DFT results

HgBrI (space group #36), at a pressure of 4 GPa; vdW-DF-C09; volume: 28.3 Å³ per atom
In₂Ga₂N₃As (space group #160); PBEsol; volume: 16.0 Å³ per atom
NaAlSiSe4 (space group I-4); PBEsol; hole mass (harmonic mean over directions): 1.113 m_e; shear modulus (Hill average): 11.83 GPa; Young's modulus (Hill average): 30.26 GPa; elastic constant C11: 47.53 GPa; elastic constant C12: 10.67 GPa
Cs₂NaBiBr₆ (space group #225); HSE06; mean electron mass: 0.43 electron masses
Sc₃AsS (space group #11); OFR2; density of states within about 0.2 eV of the Fermi level: 0.591 states/eV per atom
CaPdCuGa₂ (space group #119); PET-OMAD-S (machine-learned potential); volume: 17.9 Å³ per atom
Au₄Li₄Ge (space group #139); HSE12s; density of states within about 0.2 eV of the Fermi level: 0.282 states/eV per atom
CoTaMo₄ (space group #65), lattice fixed to that of TiTaMo₄; PBEsol; net moment: 0.33 μB per atom